Within transition-state theory on optB88-vdW//r2SCAN+rVV10, the reaction C6H17N2Si* → CH2* + C5H15N2Si* at a full inhibitor layer of bis(dimethylamino)dimethylsilane (bound by SiMe2(NMe2)2 → SiC6H17N2* + ½ H2; 1.9 per nm²) on clean Ru(0001) (1.57 nm² cell) (remark: r2SCAN+rVV10 missed its lab check on layers' densities and losses; with estimated vibrations) is found to have a forward Arrhenius activation energy at 250 °C of 0.33 eV, a log10 of the forward rate constant in s⁻¹ at 250 °C of 9.6 and a log10 of the forward rate per site in s⁻¹ at 250 °C, ignoring the reverse reaction of 9.6. The reaction C2H6ClOSi* + H* → C2H7ClOSi at a full inhibitor layer of dichlorodimethylsilane (bound by SiMe2Cl2 + H* → SiC2H6Cl* + HCl; 3.3 per nm²) on amorphous HfO₂ surface bearing 6.7 OH groups per nm² (1.19 nm² cell) was studied in transition-state theory on ωB97M-V//r2SCAN+rVV10 (remark: r2SCAN+rVV10 missed its lab check on layers' densities and losses; one patch of a glass that a learned potential made; the saddle may be that of another motion), where its forward Arrhenius activation energy at 250 °C equals 0.81 eV, its log10 of the forward rate constant in s⁻¹ at 250 °C equals 6.1 and its log10 of the backward rate constant (s⁻¹) at 250 °C equals 11.3. Within transition-state theory on optB88-vdW//r2SCAN+rVV10, the reaction 2 SiC4H11O3* → SiC4H12O3* + C4H9 + SiHO3* at a full inhibitor layer of butyltrihydroxysilane (bound by Si(nBu)(OH)3 → SiC4H11O3* + ½ H2; 5.6 per nm²) on TiN(100) (clean surface) (1.78 nm² cell) (remark: r2SCAN+rVV10 missed its lab check on layers' densities and losses; other bonds change too; with estimated vibrations) is found to have a forward Arrhenius activation energy at 250 °C of 3.19 eV, a log10 of the forward rate constant in s⁻¹ at 250 °C of -17.1 and a log10 of the forward rate per site in s⁻¹ at 250 °C, ignoring the reverse reaction of -17.1. Within transition-state theory on r2SCAN+rVV10, the reaction C4H11Si* → C4H9* + H2Si* at a full inhibitor layer of butylsilane (bound by SiH3(nBu) → SiC4H11* + ½ H2; 4.7 per nm²) on bare W(110) (1.48 nm² cell) (remark: this method missed its lab check on layers' densities and losses; a higher saddle may lie on the way; with estimated vibrations) is found to have a forward Arrhenius activation energy at 250 °C of 2.16 eV, a log10 of the forward Arrhenius prefactor in s⁻¹ at 250 °C of 13.4, a log10 of the forward rate constant in s⁻¹ at 250 °C of -7.4 and a log10 of the forward rate per site in s⁻¹ at 250 °C, ignoring the reverse reaction of -7.4. Within transition-state theory on optB88-vdW//r2SCAN+rVV10, the reaction C3H9OSi* + H* → C3H10OSi at a full inhibitor layer of (dimethylamino)trimethylsilane (bound by SiMe3(NMe2) + H* → SiC3H9* + C2H7N; 2.8 per nm²) on wurtzite-structure (B4) CoO(0001) with 5.7 bridging OH per nm², standing in for the native oxide of cobalt (1.40 nm² cell) (remark: r2SCAN+rVV10 missed its lab check on layers' densities and losses; the saddle may be that of another motion; this method nearly closes the oxide's gap) is found to have a forward Arrhenius activation energy at 250 °C of 0.98 eV, a log10 of the forward rate constant in s⁻¹ at 250 °C of 4.2 and a log10 of the backward rate constant (s⁻¹) at 250 °C of 12.5. Within transition-state theory on optB88-vdW//r2SCAN+rVV10, the reaction C3H4F3S* → C3H4F3* + S* at a full inhibitor layer of CF3C2H4SH (bound by CF3C2H4SH → C3H4SF3* + ½ H2; 5.9 per nm²) on clean Mo(110) (1.54 nm² cell) (remark: r2SCAN+rVV10 missed its lab check on layers' densities and losses; the top and products are at different molecules of the layer; with estimated vibrations) is found to have a forward Arrhenius activation energy at 250 °C of 0.54 eV, a log10 of the forward rate constant in s⁻¹ at 250 °C of 8.3 and a log10 of the forward rate per site in s⁻¹ at 250 °C, ignoring the reverse reaction of 8.3. Within transition-state theory on r2SCAN+rVV10, the reaction C4H9S* → C4H8 + SH* at a full inhibitor layer of butanethiol (bound by BuSH → C4H9S* + ½ H2; 5.6 per nm²) on clean Cu(110) (1.08 nm² cell) (remark: this method missed its lab check on layers' densities and losses; other bonds change too; with estimated vibrations) is found to have a forward Arrhenius activation energy at 250 °C of 1.52 eV, a log10 of the forward Arrhenius prefactor in s⁻¹ at 250 °C of 13.5 and a log10 of the forward rate constant in s⁻¹ at 250 °C of -1.1.